First-principles data

compound	symmetry	system	functional	remark	result
YMnAs2	P4/nmm	(100) surface, 5.8 Å film	r2SCAN	-	density of states within about 0.2 eV of the Fermi energy 0.443 states/eV per atom; spin polarization ratio near the Fermi energy 18.74 %; largest on-site spin moment 3.446 Bohr magnetons
RhLaGe3(100) surface	No. 107	6.6 Å film	MS2	-	density of states within about 0.2 eV of the Fermi energy 0.357 states/eV per atom
Sb	-	(0001) film, about 15 Å thick, with Ge for the outermost Sb	LDA (VWN)	doubtful	density of states within about 0.2 eV of the Fermi energy 0.568 states/eV per atom
Ni2PtSi6(11-20) surface	No. 164	3.9 Å film	PBEsol	-	density of states within about 0.2 eV of the Fermi energy 0.382 states/eV per atom
Ta2NbC2Si	I4mm	(110) surface, 6.6 Å film	r2SCAN+rVV10	-	density of states within about 0.2 eV of the Fermi energy 0.473 states/eV per atom
NiSi	-	(001) film, about 14 Å thick, with Co for the outermost Ni	LDA	-	density of states within about 0.2 eV of the Fermi energy 0.307 states/eV per atom
TiC	-	(001)-oriented slab, about 13 Å thick	r2SCAN	-	density of states within about 0.2 eV of the Fermi energy 0.128 states/eV per atom
CaMnSn	P4/nmm	(100) surface, 6.7 Å film	r2SCAN	not the ground state	density of states within about 0.2 eV of the Fermi energy 0.674 states/eV per atom; spin polarization ratio near the Fermi energy -25.43 %; largest on-site spin moment 3.830 Bohr magnetons
NbTiSi4(010) surface	No. 11	5.4 Å film	r2SCAN+rVV10	-	density of states within about 0.2 eV of the Fermi energy 0.452 states/eV per atom
CuAg(001) surface	No. 129	14.3 Å film	PBEsol	-	density of states within about 0.2 eV of the Fermi energy 0.305 states/eV per atom
Co2CSe(100) surface	No. 31	4.2 Å film	AM05	-	density of states within about 0.2 eV of the Fermi energy 1.060 states/eV per atom
Mg5Ge(10-10) surface	No. 155	4.7 Å film	PBE	-	density of states within about 0.2 eV of the Fermi energy 0.546 states/eV per atom
NiFe2Ru(110) surface	No. 123	8.4 Å film	PBE	-	density of states within about 0.2 eV of the Fermi energy 1.455 states/eV per atom; spin polarization ratio near the Fermi energy 0.86 %; largest on-site spin moment 2.920 Bohr magnetons
3R-NbS2	No. 160	2D form, 2 layers	rev-vdW-DF2	-	density of states within about 0.2 eV of the Fermi energy 0.849 states/eV per atom
Ni4Fe3(001) surface	No. 12	5.8 Å film	PBE	-	density of states within about 0.2 eV of the Fermi energy 1.070 states/eV per atom; spin polarization ratio near the Fermi energy -66.82 %; largest on-site spin moment 2.707 Bohr magnetons
Ti2SiGe(010) surface	No. 12	3.7 Å film	r2SCAN	-	density of states within about 0.2 eV of the Fermi energy 1.161 states/eV per atom
Al	Fm-3m	(311) surface, 3.6 Å film	WC	-	density of states within about 0.2 eV of the Fermi energy 0.637 states/eV per atom
orthorhombic Co2P(001) surface	-	13.1 Å film	PBE+rVV10L	-	density of states within about 0.2 eV of the Fermi energy 1.197 states/eV per atom
Nb3Ta(110) surface	No. 225	4.6 Å film	LDA	-	density of states within about 0.2 eV of the Fermi energy 1.334 states/eV per atom
hexagonal SnNi3(0001) surface	-	4.3 Å film	PBEsol	-	density of states within about 0.2 eV of the Fermi energy 1.462 states/eV per atom
VTeSe	No. 156	2D form, 1 layer	LDA	doubtful	density of states within about 0.2 eV of the Fermi energy 0.704 states/eV per atom; spin polarization ratio near the Fermi energy -4.73 %
TiRuO4	No. 65	-	WC	-	density of states within about 0.2 eV of the Fermi energy 0.584 states/eV per atom; spin polarization ratio near the Fermi energy -36.17 %; largest on-site spin moment 0.782 Bohr magnetons
TaB	-	(001) film, about 8 Å thick, with Nb for the outermost Ta	RPBE	doubtful	density of states within about 0.2 eV of the Fermi energy 0.273 states/eV per atom
NiPd(11-20) surface	No. 166	8.0 Å film	LDA	-	density of states within about 0.2 eV of the Fermi energy 1.676 states/eV per atom; spin polarization ratio near the Fermi energy -76.59 %; largest on-site spin moment 0.902 Bohr magnetons